We ran DFT-r2SCAN on tetragonal Ba2CoLiN [P4/mmm] (at the lattice parameters of Ba2CoAgN) (remark: doubtful) and found that its largest spin moment on one atom is 0.000 μB.

When monoclinic Al2TaC2 [C2/m] (atomic ordering with C2/m symmetry) is calculated with RPA@r²SCAN, the formation energy is -0.03 eV per atom.

When Pd4InSn2Sb [I4/mmm] is calculated with r²SCAN+rVV10, the formation energy is -0.25 eV per atom.

When monoclinic YSeS [Cm] is calculated with B1WC, the calculated smallest direct gap is 2.834 eV.